{"compound": "Mg substituting for Si at the (131) twin boundary in C54 TiSi2", "system": "one solute atom per 0.73 nm², with a the shortest axis and c the longest", "method": "PBEsol", "remark": "not checked against measurements", "solute binding energy at the most stable site relative to a substitutional site in bulk TiSi₂, negative if bound [eV]": -0.74}
{"compound": "Ru substituting for Ti at the coincidence interface of C54 TiSi2(001) with Ti-terminated TiN(111)", "system": "one solute per 1.38 nm² of interface, 7:19 surface-cell match, rotation angle 4.2°, TiN under -3.1% and -3.6% in-plane strain, a shortest, c longest", "method": "r2SCAN", "remark": "not checked against measurements; an idealized interface, with no sites tried inside the TiN; may not be fully relaxed; the host has moments that may be an artifact; the interface was relaxed in a higher electronic state", "solute binding energy at the most stable site relative to a substitutional site in bulk TiSi₂, negative if bound [eV]": -1.13}